Calculated properties

amorphous Al2O3 with 7.2 OH per nm², C atom (bonded to 2 H, N and C; one of 2 alike) of intact adsorbed HNEt2, coverage 0.90 per nm² by r2SCAN ΔSCF on r2SCAN+rVV10 geometries (remark: one small patch, and a learned potential made the glass; the surface is metastable, as it has a lower form) => core-level C 1s binding energy (from the vacuum level of the adsorbate-free surface, calibrated to one measured line) 291.53 eV
a free-standing (110) film of 8 cation layers cut from monoclinic (P21/c) HfO2, with 3 HF taken up on each face per 38 Å² cell by r2SCAN+rVV10 (remark: not checked against measurements) => mean cation Bader charge in cation layer 1 (counted from the surface, mean of both faces) 2.70 e, mean cation Bader charge in cation layer 2 (counted from the surface, mean of both faces) 2.67 e, mean cation Bader charge in cation layer 3 (counted from the surface, mean of both faces) 2.66 e, mean cation Bader charge in cation layer 4 (counted from the surface, mean of both faces) 2.66 e
tetragonal HfO2 (P42/nmc) whose cation sites are 3.12% Al and 3.12% Gd and whose O sites are 1.56% vacant for charge compensation, fully relaxed, single Hf30AlGdO63 SQS by r2SCAN+rVV10 (remark: this method missed its lab check; the tetragonal cell is distorted, and is tetragonal only on average; linear only in small fields) => mean static permittivity (at fixed strain) 34.1, lowest principal static permittivity (at fixed strain) 19.4, middle principal static permittivity (at fixed strain) 38.5, highest principal static permittivity (at fixed strain) 44.5
tantalum carbide (#225), Ru replacing Ta, Δμ_i ≤ 0 and vacancy E_f ≥ 0 as the only bounds on the rich limits, no limits from other compounds by PBEsol on r2SCAN geometries (remark: not checked against measurements) => solution energy (Ta-rich, Ru from bulk Ru) 2.36 eV, solution energy (C-rich, Ru from bulk Ru) 1.93 eV
reaction RhCl(PF3)2(g) + O2(g) → Rh(s) + 2 POF3(g) + 1/2 Cl2(g) by ωB97M(2) with measured sublimation enthalpies (remark: the same calculation in ωB97M-V missed its lab check) => reaction enthalpy at 298 K -5.13 eV
CH3NCH2(ads) → CH3NCH(ads) + H(ads) on RhAl(110) with mixed Al/Rh termination by harmonic transition-state theory on rev-vdW-DF2 (remark: this method missed its lab check on barriers) => log10 of the forward rate constant in s⁻¹ (200 °C) 11.8, log10 of the forward rate constant in s⁻¹ (300 °C) 12.0, log10 of the forward rate constant in s⁻¹ (400 °C) 12.2, log10 of the backward rate constant in s⁻¹ (300 °C, per site at unit coverages) 7.4, log10 of the reaction probability per collision from the gas (300 °C) 0.0
cubic boron nitride, Ni at an interstitial site by r2SCAN with HSE06 band edges (remark: a lower state may be missing; less sure for a partly filled d or f shell; a charge may not be stable; the host's gap may be too narrow) => transition level above valence band (0/-2) 5.64 eV, transition level below conduction band (0/-2) 0.15 eV
gas-phase dissociative electron attachment e⁻ + NMe2 → NMe + CH3⁻, parent molecule: dimethylaminyl radical by B2GP-PLYP-D3(BJ)//ωB97X-D3(BJ) (remark: not checked against measurements) => thermochemical threshold energy at 0 K 3.03 eV
a-In–Ga–Zn–O with cation ratio In:Ga:Zn = 3:1:1, Ga atom (bonded to 4 O; 2.93 Å from the defect) at an O vacancy holding two H (charge +2; as one H on metal and a hydroxyl; the missing O was bonded to 2 In and 2 Zn; nearest metals In at 2.0 Å, Zn at 2.2 Å, In at 2.4 Å, Zn at 2.7 Å and Zn at 3.1 Å) by LAK on r2SCAN geometries (remark: such values missed their lab check; a learned potential made the glass) => quadrupole coupling C_Q of ⁷¹Ga 22.1 MHz
1:1 reaction of aqueous [MoO2F4]²⁻ with dissolved HF yielding [MoOF5(OH)]²⁻ by PBE0-D3(BJ)/SMD//B3LYP-D4 with 12 explicit outer waters (remark: not checked against measurements, and ωB97M-V/SMD's mean absolute error on binding constants is 1.8 log units) => log10 of the equilibrium constant at 25 °C -18.3
periodic stack of TiO2 and HfO2 (001) layers sharing one rutile lattice, 3 and 1 cation planes in turn, stress-free, space group Imma, the ideal rutile cell's axes a ≤ b by PBEsol on r2SCAN+rVV10 geometries (remark: this method missed its lab check) => optical permittivity along a 6.29, optical permittivity along b 6.29, optical permittivity along c 7.38
pair of neutral N and Sb atoms in vacuum, μ < 0 if Sb is δ−, lowest-energy electronic solution found by scalar-relativistic r2SCAN => dipole moment (1 Å apart) -1.14 D, dipole moment (1.1 Å apart) 0.67 D, dipole moment (1.2 Å apart) 1.76 D, dipole moment (1.3 Å apart) 2.44 D, dipole moment (1.4 Å apart) 2.88 D, dipole moment (1.5 Å apart) 3.17 D
H interstitial at SiO2/polar Al0.25Ga0.75N interfaces, 4.8 Å into the Al0.25Ga0.75N from interface 2, the N face, (000-1), of Al0.25Ga0.75N against SiO2, bonded to 1 N at charge +1, bonded to 2 Al + 1 Ga at charge -1 by HISS (remark: one site in one model; a metastable level in HSE06; the same calculation in HSE06 missed its lab check) => transition level above valence band of Al0.25Ga0.75N (+1/0) 4.53 eV, transition level above valence band of Al0.25Ga0.75N (0/-1) 2.27 eV
cadmium sulfide (#186), slip by 1/3[-12-10] on the (10-10) plane, narrowly spaced planes, interplanar spacing 1.20 Å by r²SCAN (remark: not checked against measurements) => unstable stacking fault energy (also relaxed sideways) 919 mJ/m², fraction of the slip at the energy's maximum (also relaxed sideways) 0.5
wurtzite ZnO, 180° domain wall, (31-40) wall plane, IDB*, kink density 1 per 3.5 cells, wall displacement via kink migration, ε_xx = ε_yy = +2% with z along the polar axis by GGA-PBEsol (remark: not checked against measurements) => wall energy 154.6 mJ/m², barrier for the whole wall to move one step 47.3 mJ/m², change in polarization across the wall 153.9 μC/cm²
gas-phase dissociative electron attachment e⁻ + SbEt → Sb + C2H5⁻ by ωB97M-V//ωB97X-D3(BJ) (remark: not checked against measurements) => thermochemical threshold energy at 0 K 2.19 eV
HfCl4 on an unpassivated rutile SnO2(110) surface, coverage 0.78 per nm², reacted: split into HfCl3 (on O and Sn) and Cl (on Sn), 1 Hf-Cl bond opened by ωB97M-V//r2SCAN+rVV10 (remark: not checked against measurements; depends on the slab's thickness; other products may be lower) => reactive adsorption energy from the gas (negative if exothermic) -4.53 eV
Cu(111) (clean surface), reaction Hf(NMe2)4 → C8H23HfN4* + H* (by C-H scission; Hf(NMe2)4 = tetrakis(dimethylamido)hafnium) at a full inhibitor layer of diethyl sulfide (bound by Et2S → C4H9S* + ½ H2; 2.7 per nm²), 1.48 nm² supercell by r2SCAN+rVV10 (remark: the inhibitors move aside, over an unknown barrier) => reacting C-H distance at the transition state 2.03 Å, reacting H-Cu distance at the transition state 1.78 Å, reacting C-Cu distance at the transition state 3.10 Å
hydroxylated h-La2O3(0001) with 10.0 OH nm⁻², C atom (in C2H5S; bonded to 3 H and C) of reacted EtSH (split into C2H5S (on La) and H (on O)), θ = 0.83 nm⁻² by HSE06 ΔSCF on r2SCAN+rVV10 geometries (remark: its lab check passed, but had no case like this; one of several forms of this termination; the surface is metastable, as it has a lower form; other products may be lower; a little less sure, as it converged slowly) => core-level C 1s binding energy (from the vacuum level of the adsorbate-free surface, calibrated to one measured line) 288.84 eV
the reaction NiCp(NO)* → Ni(NO)* + (Cp)* on Ni-terminated δ-Ni2Si(100) (axes b < a < c) by rev-vdW-DF2 => Ni-C distance in the transition state (breaking bond) 4.03 Å, magnitude of the transition state's imaginary frequency (rigid slab) 5 cm-1, net Bader charge on the adsorbate in the transition state -0.56 e, zero-point correction to the forward barrier -0.01 eV
zinc-blende GeSi (F-43m), B on Ge's site, ordered model, charge -1 by GGA-PBEsol => distance from B to Si (the 4 nearest Si) 2.09 Å, stretching force constant between B and Si (the 4 nearest Si) 6.2 eV/Å²
amorphous In-Ga-Zn oxide (In:Ga:Zn = 3:1:2), H atom (neighbours Zn at 1.71 Å (which has 4 O), In at 1.88 Å (4 O); nearest O at 2.55 and 2.59 Å) at interstitial H (charge -1; as H on metal; nearest metals Zn at 1.7 Å, In at 1.9 Å, In at 2.8 Å, Zn at 3.0 Å and Zn at 3.2 Å) by HSE06 on r2SCAN geometries (remark: such values missed their lab check, which had only other elements; a learned potential made the glass; usually not the lowest form at this charge; includes a lasting rearrangement of the glass) => quadrupole coupling C_Q of ²H 0.053 MHz, field-gradient asymmetry η 0.56
extra Sb atom in fluorosilicate glass (SiOF) with 7% F, mean of per-cell minimum-energy sites by HSE06 on r2SCAN geometries (remark: not checked against measurements; the glass is a bond-switching model) => transition level above valence band (+3/+2) 1.19 eV, transition level above valence band (+2/+1) 2.22 eV, transition level above valence band (+1/0) 3.75 eV, transition level above valence band (0/-1) 6.37 eV
transition state of the gas-phase ligand exchange Ni(EtCp)2 + AlH3 → NiH(EtCp) + AlH2(EtCp), 2-step triplet route, step 1 by ωB97X-D3(BJ) => Al-C distance (bond that the reaction forms) 2.26 Å, Al-C Mayer bond order (bond that the reaction forms) 0.47
pair of neutral P and Re atoms in vacuum, lowest potential curve found, separated-atom asymptote set to zero by scalar-relativistic LDA (remark: not checked against measurements) => interaction energy (0.25 Å apart) 10408.2 eV, interaction energy (0.3 Å apart) 6630.4 eV, interaction energy (0.35 Å apart) 4437.9 eV, interaction energy (0.4 Å apart) 3079.9 eV, interaction energy (0.45 Å apart) 2179.4 eV, interaction energy (0.5 Å apart) 1565.8 eV
the gas-phase dissociation RuMeCl3 → RuCl3 + CH3 by r2SCAN-D4//ωB97X-D3(BJ) (remark: not checked against measurements; a ground state's spin is unsure) => bond dissociation energy at 0 K 1.93 eV
Ge (Fd-3m), in uniaxial strain normal to (110), lateral lattice held by GGA-PBEsol (remark: not checked against measurements) => ideal strength in uniaxial strain (first peak of the true stress) 14.8 GPa, engineering tensile strain at the peak stress 27 %
Ir(111), with a quarter layer of O in fcc hollows (2×2), after adsorbing 3.9 Cl per nm², reaction HCl(g) → Cl(surface) + 1/2 H2(g), 1.02 nm² cell by r2SCAN+rVV10 (remark: this method missed its lab check) => mean reaction energy (from zero up to this coverage) -0.77 eV
Mo native oxide, modeled as a-MoO3 with 4.1 OH/nm², reaction O-H* + MoO2Cl2 → O-MoO2Cl* + HCl at a full inhibitor layer of 3-hexyne (bound by hexyne + H* → C6H11*; 2.7 per nm²), less one molecule per cell,, surface cell area 1.46 nm², p = 10 Pa by transition-state theory on HSE06-D3(BJ)//r2SCAN+rVV10 (remark: not checked against measurements; from a constrained structure, not a true saddle; one patch of a glass that a learned potential made; the products lie above the transition state; with estimated vibrations) => Arrhenius activation energy of the reaction from the adsorbed state (400 °C) 1.00 eV, log10 of the rate constant of the reaction from the adsorbed state in s⁻¹ (400 °C) 5.8, log10 of the reaction probability per collision (400 °C) -6.8
isolated slab with 3 metal-atom layers built from bulk ferroelectric Pca21 ZrO2 in the (100) orientation, polar axis [001], no adsorbates by r2SCAN+rVV10 (remark: not checked against measurements; the film left that phase as it relaxed, and what it became depends on the search) => spacing between cation layers 1 and 2 (counted from the surface, mean of both faces) 2.659 Å
oxygen vacancy in amorphous In–Ga–Zn–O (In:Ga:Zn = 1:2:1), structure 4, 171 atoms per cell by HSE06 + transition-state theory with r2SCAN prefactors (remark: a learned potential made the glass; not checked against measurements; corrected for the glass's own relaxation) => log10 of the defect's diffusivity in cm²/s (at 100 °C, Fermi level at the conduction band minimum, with trapping at charge 0) -27.2, log10 of the defect's diffusivity in cm²/s (at 200 °C, Fermi level at the conduction band minimum, with trapping at charge 0) -21.8, log10 of the defect's diffusivity in cm²/s (at 300 °C, Fermi level at the conduction band minimum, with trapping at charge 0) -18.2, log10 of the defect's diffusivity in cm²/s (at 400 °C, Fermi level at the conduction band minimum, with trapping at charge 0) -15.7
diamond cubic silicon (#227), Cr at an interstitial site next to Ge on a lattice site, charge +1, spin 5/2, about C2v symmetry, nucleus: Si with 4 Si at 2.33 to 2.42 Å and 1 Cr at 2.47 Å, 2.47 Å from the atom with the most spin, mean of 2 alike by DD-PBE0 on HSE06 geometries => net spin on the atom (in its Voronoi cell) 0.111 electrons